Simulation summary

weberite-type TaLa3O7(011) slab, terminated by O over 2 O, from the bulk band edges
functional: HSE06
ionization potential: 6.62 eV

intermetallic TiFeRhAl(111) slab (F-43m), terminated by Fe over Al, from the bulk band edges
functional: r²SCAN
ionization potential: 4.03 eV

CaBa2SeO6(110) slab (Fm-3m), terminated by 2 O over Ba2CaSeO2, from the bulk band edges
functional: r²SCAN
ionization potential: 5.90 eV

NbPr3O4Cl6(11-20) slab (P63/m), terminated by Cl (out of OCl) over Cl, Cl, Cl (out of PrCl), Pr (out of PrCl), Pr, O (out of OCl) and OCl, from the bulk band edges
functional: r²SCAN
remark: 4f levels left out
ionization potential: 8.73 eV

barium titanium sulfide Ba3Ti2S7 (I4/mmm), (001)-oriented surface, terminated by S over Ba, from the bulk band edges
functional: HSE06
ionization potential: 4.26 eV

SnAg2SrSe2S2(10-1) slab (C2), terminated by SeS over Ag, from the bulk band edges
functional: HSE06
ionization potential: 5.24 eV

Mg2BO3F(111) slab (Pnma), terminated by half a layer of Mg2B2O6 over F, from the bulk band edges
functional: r²SCAN
ionization potential: 6.82 eV

lanthanum gadolinium oxide La3Gd5O12 (I212121), (101)-oriented surface, terminated by GdO over O and Gd2O2, from the bulk band edges
functional: r²SCAN
ionization potential: 4.81 eV

strontium silver vanadium oxide SrAgVO4 (P21/m), (101)-oriented surface, terminated by O over 3 O, from the bulk band edges
functional: r²SCAN
ionization potential: 6.20 eV

SrVP2O8(11-1) slab (C2/m), terminated by O over half a layer of Sr and PO, from the bulk band edges
functional: HSE06
ionization potential: 8.10 eV

Sr6Ni5O15 (R32), (10-11) surface, ending in O over SrO, from the bulk band edges
functional: r2SCAN+U
ionization potential: 4.77 eV

C8H8Cu2N8(010) slab (P21/c), terminated by H over H, from the bulk band edges
functional: r2SCAN+rVV10
ionization potential: 3.50 eV